First-principles data

PBEsol + defect scattering theory predicts that oxygen at an interstitial site in Al3Sc (space group Pm-3m) (remark: not checked against measurements) has a residual resistivity per atomic percent in the dilute limit of 15.4 μΩ cm per at.%.
DFT-HSE06 predicts that V_O near the a-ZrO2/a-Al2O3 interface (5.2 Å into the amorphous Al2O3 from interface 2, at a site bonded to 3 Al) (remark: one site in one model) has a net spin moment of the cell at charge 0 of 0.00 μ_B and a d(Al–Al), shortest across the vacancy in the 0 charge state of 2.62 angstrom.
DFT (LDA) gives HfO2:Lu (6.25 cat%) in the monoclinic P21/c phase with compensating V_O on 1.56% of sites (clamped to the polar phase's (001) plane at 0% biaxial strain, in its own lowest orientation, one quasi-random Hf30Lu2O63 cell) (remark: not checked against measurements) a shortest cell edge in the pseudocubic setting of 4.987 angstrom, an intermediate pseudocubic lattice parameter of 5.188 angstrom and a longest edge of the pseudocubic cell of 5.226 angstrom.
rev-vdW-DF2 predicts that MoCl2 adsorbed on Mo(321) (remark: this method missed its lab check; some starts fell apart, so it may be short-lived) has an E_form (ref. Mo(s), HCl(g), H2(g)) of -3.90 eV.
DFT-PBEsol predicts that wurtzite AlN with La on 8.33% of the cation sites ((0001) film at +1% biaxial strain, one quasi-random Al44La4N48 cell) (remark: not checked against measurements) has an a-axis lattice parameter of 3.218 angstrom and a c lattice parameter of 5.041 angstrom.
LAK on r2SCAN geometries predicts that an O atom (bonded to 1 In and 3 Ga; to 1 In and 2 Ga without the defect; 2.91 Å from the defect) at interstitial H (charge -1; as a hydroxyl; nearest metals Ga at 2.5 Å, Ga at 2.5 Å, Ga at 2.5 Å, In at 2.5 Å and Ga at 3.1 Å) in amorphous indium-gallium oxide (1:1 In:Ga) (remark: such values missed their lab check; a learned potential made the glass; metals trap two of the electrons, and in HSE06 such forms are almost never as stable as charge +1; includes a lasting rearrangement of the glass) has a ¹⁷O QCC (C_Q) of -1.90 MHz.
DD-PBE0 + transition-state theory with r2SCAN prefactors predicts that a-InGaZnO4:H_i (168-atom sample no. 7) (remark: a learned potential made the glass; the activation energy is too high, to judge by measurements) has an activation energy E_a for diffusion of the defect with charge +1 between 100 and 400 °C of 1.18 eV and an Arrhenius pre-exponential of the diffusivity as log10(D_0 in cm²/s), q = +1, T = 100–400 °C of -1.7.
transition-state theory on rev-vdW-DF2//r2SCAN+rVV10 predicts that the etch step (*Ge)2(*GeF)GeF → (*Ge)2GeF2 + *Ge (F moving from its neighbour; once the site has reacted with 1 F2) on p(2×2) asymmetric-dimer reconstruction of bare Ge(100) (1.28 nm² cell) (remark: r2SCAN+rVV10 missed its lab check on barriers) has a lg(k/s⁻¹) for passage over the barrier at 25 °C of -7.7, a lg(k/s⁻¹) for passage over the barrier at 250 °C of 1.1 and a lg(k/s⁻¹) for passage over the barrier at 600 °C of 5.9.
r2SCAN-D4/SMD//B3LYP-D4 gives the silicon nitride wet-etch step in which H2O cleaves the Si-N bond of the model cluster Si(NHSiH3)(OH)2-NHSiH3 in aqueous solution (3 further explicit waters, in pure water, associative path) (remark: this method missed its lab check; the change with temperature is unreliable; ωB97M-V's Si-N barriers are far below those from measured etch rates) a decadic logarithm of the Eyring–Polanyi rate per bond in s⁻¹ at 80 °C in neat water of -0.3 and a decadic logarithm of the Eyring–Polanyi rate per bond in s⁻¹ at 160 °C in neat water of 0.1.
ωB97M-V/SMD//B3LYP-D4 predicts that the oxidation of the Ge–H bond in the germanium cluster model Ge(GeH3)(OH)2-H by HO2⁻ in water (3 further explicit waters, etchant at 1 mol/L, multistep oxidation) (remark: this method missed its lab check; probably too high, as this functional overestimates saddles with a long O-O bond; ωB97M-V's barriers for Ge and SiGe are far above those from measured etch rates) has a ΔG‡(25 °C, largest rise from reactants or any earlier minimum) of 106.5 kJ mol⁻¹, a log10 of the Eyring rate constant per bond (s⁻¹) at 25 °C and 1 M etchant of -5.9 and a base-10 logarithm of the second-order rate constant per bond in L/(mol·s) from the Eyring equation at 25 °C and infinite dilution of -5.9.
DFT-r2SCAN gives Si3Ge:Sb (P-4m2, [Sb] = 3.8×10²⁰ cm⁻³, 3.12% of Ge sites) (ordered alloy, periodic array of neutral dopants, at the undoped r2SCAN lattice, no spin-orbit coupling) (remark: not checked against measurements) a computed undoped host band gap of 0.553 eV.
DFT-HSE06 predicts that a Si vacancy near the interface of coherently strained Si0.5Ge0.5 on a Si(001) substrate (4.9 Å into the Si0.5Ge0.5 from interface 1, at a site bonded to 2 Ge + 2 Si) (remark: one site in one model; this method missed its lab check) has an E(0/-1) − E_V, with E_V of Si0.5Ge0.5 of 0.36 eV, a CTL (0/-1) depth below the Si0.5Ge0.5 CBM of 0.38 eV, an E_t − E_v (0/-1), Si of 0.87 eV, an E_CBM(Si) − ε(0/-1) of 0.26 eV, an E(-1/-2) − E_V, with E_V of Si0.5Ge0.5 of 0.60 eV and a CTL (-1/-2) depth below the Si0.5Ge0.5 CBM of 0.14 eV.
rev-vdW-DF2 gives nickel–CH3N(CH3)CHCH(CH3)O fragment on the Si-terminated NiSi2(111) surface a Ni-N bond length of the adsorbed species of 2.07 angstrom and a d_max(C-N) within the adsorbate of 1.52 angstrom.
ωB97M-V/SMD//B3LYP-D4 gives the aqueous etch step in which HF plus H3O⁺ breaks the Si-O bond of Si(OH)2F-OH (3 further explicit waters, etchant at 1 mol/L, its parts already together, associative path) (remark: this method missed its lab check) an E_el(reactant complex) − E_el(separated reactants) of -42.8 kJ mol⁻¹, an electronic energy ΔE of transition state 1 (hydrogen transfer and Si–F bond formation) referenced to the free reactants of -25.8 kJ mol⁻¹, an electronic energy of adduct IM1 with respect to the separated reactants of -61.5 kJ mol⁻¹, an electronic energy of the hydrogen-transfer transition state (TS2) referenced to the infinitely separated reactants of -44.3 kJ mol⁻¹, an electronic energy of the second intermediate (adduct) relative to the isolated reactants of -69.1 kJ mol⁻¹ and a relative electronic energy of TS3 (Si-O scission, separated reactants set to zero) of -48.0 kJ mol⁻¹.
scalar-relativistic r2SCAN gives an isolated Be⁰–In⁰ atom pair (lowest electronic state found, positive if the In end is positive) a dipole moment at a separation of 0.125 Å of -0.33 D, a dipole moment at a separation of 0.15 Å of -0.35 D, a dipole moment at a separation of 0.2 Å of -0.12 D, a dipole moment at a separation of 0.25 Å of 0.10 D, a dipole moment at a separation of 0.3 Å of -0.06 D and a dipole moment at a separation of 0.35 Å of -0.26 D.
optB88-vdW//r2SCAN+rVV10 predicts that the reaction O-H* + HfCpCl3 → O-Hf(C5H5)Cl2* + HCl (HfCpCl3 = trichloro(cyclopentadienyl)hafnium) on methylated amorphous SiO2 (a model of SiOCH), with 2.8 Si-CH3 and 1.4 OH per nm² (1.45 nm² cell) (remark: r2SCAN+rVV10 missed its lab check on barriers; one patch of a glass that a learned potential made; the slab may have a lower form) has an activation barrier relative to the adsorbed state of 0.42 eV and an apparent barrier (transition state vs. separated reactants) of -0.45 eV.
ωB97M(2)//PBE0-D3(BJ) predicts that the gas-phase reaction SiMe3(tBu) → SiHMe3 + Me2C=CH2 (remark: not checked against measurements) has a ΔrH(298 K) of 105.2 kJ mol⁻¹.
r2SCAN on r2SCAN+rVV10 geometries predicts that a C atom (bonded to 3 H and C; one of 2 alike) of intact adsorbed acetone on bare Si(100), with buckled dimers (p(2×2)) (coverage 0.85 per nm²) has an initial-state Bader charge of C (no core hole) of -0.06 e, an atoms-in-molecules (AIM) charge on C with the core vacancy present and its charge counted of -1.11 e and a ΔN_Bader of the adsorbate (core-hole state minus ground state, overestimates charge transfer) of 0.26.
PBE0-D3(BJ)//ωB97X-D3(BJ) predicts that the addition channel of the gas-phase RuO4 + Si2H6 reaction leading to RuO2(SiH3O)2 (remark: not checked against measurements) has a reaction enthalpy ΔH_r (298 K) of -368.5 kJ mol⁻¹.
r2SCAN+rVV10//rev-vdW-DF2 gives CO on CO-precovered Ir(111) (precoverage 5.8 nm⁻²) (1.03 nm² cell) (remark: the same calculation in rev-vdW-DF2 missed its lab check on clean surfaces) a binding energy to the surface (negative if bound) of -2.19 eV and an adsorption energy relative to that on the clean surface (positive = destabilized) of 0.24 eV.
rev-vdW-DF2 gives CHNCHO/Cu(111) a Bader net charge Q_ads of -0.69 e, an adsorption-induced work function change at a coverage of one adsorbate per 0.9 nm² of -0.61 eV and a maximum harmonic vibrational wavenumber of the adsorbate of 2919 cm^-1.
r2SCAN+rVV10 gives the reaction SiH2CH3* + H* → SiH2* + CH4(g) (elimination from an adsorbed fragment; the group's CH3 leaves with the other site's H) at the two atoms of one dimer (Ge-SiH2CH3 and Ge-H) on 2×1-reconstructed Si(001), otherwise H-terminated (2.36 nm² cell) a ZPE correction to the barrier of -0.07 eV.
transition-state theory on r2SCAN+rVV10 (no better than guessing on published processes) gives the initial uptake of MoF6 with no inhibitor on bare Mo(110) versus amorphous Si3N4 with 4.3 NH2 and 4.3 NH per nm² (precursor at 10 Pa) (remark: this method missed its lab check on sticking probabilities; first steps on ideal surfaces, not a film's selectivity; one patch of a glass that a learned potential made; the slab has a lower form; this approach missed its lab check on selectivity; uptake on Mo(110) may be too high) an orders of magnitude by which uptake on Mo(110) is faster than on Si3N4 at 250 °C of 0.2, an orders of magnitude by which uptake on Mo(110) is faster than on Si3N4 at 400 °C of 1.0 and an orders of magnitude by which uptake on Mo(110) is faster than on Si3N4 at 550 °C of 1.7.
scalar-relativistic r2SCAN gives an isolated pair of neutral H and Ti atoms (lowest electronic state found, relative to the separate atoms) (remark: not checked against measurements; r2SCAN's free Ti atom has a configuration that isn't the lowest in CCSD(T)) a pair potential V(r) at r = 0.8 Å of 14.23 eV, a pair potential V(r) at r = 0.9 Å of 8.570 eV, a pair potential V(r) at r = 1 Å of 4.732 eV, a pair potential V(r) at r = 1.1 Å of 2.108 eV, a pair potential V(r) at r = 1.2 Å of 0.304 eV and a pair potential V(r) at r = 1.3 Å of -0.915 eV.